Within PBE+U, EuTl3Sb2As in P6_3/mmc, #194 is found to have a cell length a of 4.902 angstrom and a cell parameter along the c axis of 23.68 angstrom. CsRbSnF6 in P3m1, #156 was studied in GGA-PBEsol, where its cell length a equals 6.180 angstrom, its cell parameter along the c axis equals 4.909 angstrom, its density ρ equals 4.613 g cm⁻³ and its average nearest-neighbour interatomic distance equals 2.220 angstrom. Within GGA-PBEsol, HgZnO2 in P3m1 is found to have a cell length a of 3.325 angstrom, a cell parameter along the c axis of 17.71 angstrom, a density ρ of 8.754 g cm⁻³ and an average nearest-neighbour interatomic distance of 2.019 angstrom. Al2NP in P3m1, #156 (-2.4% (0001) biaxial strain) was studied in GGA-PBEsol, where its cell length a equals 3.377 angstrom, its density ρ equals 2.841 g cm⁻³, its average nearest-neighbour interatomic distance equals 2.012 angstrom, its longest N bond length in the first coordination shell equals 2.013 angstrom and its lattice strain perpendicular to the (0001) planes equals 1.559 %.